{"compound": "Li2Sn5", "space_group": "P4/mbm", "system": "Ga dopant on a Li site, substitution level 1/8", "method": "DFT (PBEsol)", "lattice constant a [Å]": 10.26, "lattice constant c [Å]": 3.076, "mean distance from the doped site to its 12 nearest neighbours [Å]": 3.116, "change in volume per atom [%]": 0.909}
{"compound": "D022 ZrAl3", "system": "Cd dopant on an Al site (site 2 of 2), substitution level 1/27", "method": "DFT (PBE)", "lattice constant a [Å]": 3.971, "lattice constant c [Å]": 9.058, "mean distance from the doped site to its 12 nearest neighbours [Å]": 2.970, "change in volume per atom [%]": 0.940}
{"compound": "rock-salt ZrN", "space_group": "Fm-3m", "system": "Sn dopant on a Zr site, substitution level 1/16", "method": "DFT (PBE)", "lattice constant a [Å]": 4.617, "mean distance from the doped site to its 6 nearest neighbours [Å]": 2.345, "change in volume per atom [%]": 1.388}
{"compound": "α-LiAlO2", "space_group": "R-3m", "system": "+1% in-plane biaxial strain, (0001)-oriented (pseudocubic {111})", "experiment": "unstrained LiAlO2 (α, R-3m): a = 2.8, c = 14.216 Å", "method": "DFT (PBEsol)", "lattice constant a [Å]": 2.831, "lattice constant c [Å]": 14.15}
{"compound": "MgZnO2", "space_group": "R3m", "system": "Ag substituting for Zn (site 2 of 2), 1 in 8", "method": "DFT (LDA)", "lattice constant a [Å]": 3.209, "lattice constant c [Å]": 31.43, "mean distance from the doped site to its 4 nearest neighbours [Å]": 2.148, "change in volume per atom [%]": 1.736}
{"compound": "YSc2Al2N5", "space_group": "R3m", "system": "C dopant on a N site (site 5 of 5), 20% C substitution", "method": "DFT (PBE)", "lattice constant a [Å]": 3.144, "lattice constant c [Å]": 39.07, "mean distance from the doped site to its 6 nearest neighbours [Å]": 2.382, "change in volume per atom [%]": 2.168}
{"compound": "TiCuAl4", "space_group": "I4/mmm", "system": "Ni dopant on a Cu site, substitution level 1/4", "method": "DFT (PBEsol)", "lattice constant a [Å]": 6.326, "lattice constant c [Å]": 5.444, "mean distance from the doped site to its 10 nearest neighbours [Å]": 2.612, "change in volume per atom [%]": -0.631}
{"compound": "IrCoSi4", "space_group": "R-3m", "method": "DFT (PBEsol)", "lattice constant a [Å]": 3.853, "lattice constant c [Å]": 19.39}
{"compound": "W2Mo2SeTe7", "space_group": "P3m1", "method": "rev-vdW-DF2", "lattice constant a [Å]": 3.504, "lattice constant c [Å]": 27.93}
{"compound": "MoTe2", "system": "free-standing 2D crystal", "method": "DFT (PBEsol)", "lattice constant a [Å]": 3.491, "mean distance to the nearest neighbour [Å]": 2.705, "height between the outermost atoms [Å]": 3.607, "mean distance from Mo to its 6 nearest neighbours [Å]": 2.705}
{"compound": "CrFeBr6", "space_group": "R3", "method": "rev-vdW-DF2", "remark": "not the ground state", "lattice constant a [Å]": 6.363, "lattice constant c [Å]": 18.25, "density [g/cm³]": 4.571, "mean distance to the nearest neighbour [Å]": 2.509, "mean spacing of the layers [Å]": 6.085}
{"compound": "cubic RuTe2", "experiment": "a = 6.36 Å (C2 (pyrite type)), density = 9.066 g/cm³ (pyrite)", "method": "DFT (PBEsol)", "lattice constant a [Å]": 6.399, "density [g/cm³]": 9.031, "mean distance to the nearest neighbour [Å]": 2.647, "shortest distance between two atoms [Å]": 2.647}
{"compound": "WMoSe2Te2", "space_group": "Cm", "method": "rev-vdW-DF2", "lattice constant a [Å]": 28.07, "lattice constant b [Å]": 3.417, "lattice constant c [Å]": 5.900, "density [g/cm³]": 8.316, "mean distance to the nearest neighbour [Å]": 2.605, "β of the conventional cell [°]": 102.1}
{"compound": "CuI", "space_group": "P3m1", "system": "Se dopant on an I site (site 3 of 6), substitution level 1/18", "method": "PBE+D3(BJ)", "lattice constant a [Å]": 4.065, "lattice constant c [Å]": 21.10, "mean distance from the doped site to its 4 nearest neighbours [Å]": 2.392, "change in volume per atom [%]": -1.235}
{"compound": "PdNiGeSi", "space_group": "Pmm2", "method": "DFT (PBEsol)", "lattice constant a [Å]": 3.238, "lattice constant b [Å]": 3.338, "lattice constant c [Å]": 4.963, "density [g/cm³]": 8.227, "mean distance to the nearest neighbour [Å]": 2.434, "shortest distance between two atoms [Å]": 2.415}
{"compound": "AlB5N5As", "space_group": "P1", "method": "r²SCAN+D3(BJ)", "lattice constant a [Å]": 2.520, "lattice constant b [Å]": 6.666, "lattice constant c [Å]": 9.076, "density [g/cm³]": 2.531, "mean distance to the nearest neighbour [Å]": 1.529, "mean distance from Al to its nearest neighbour [Å]": 1.843}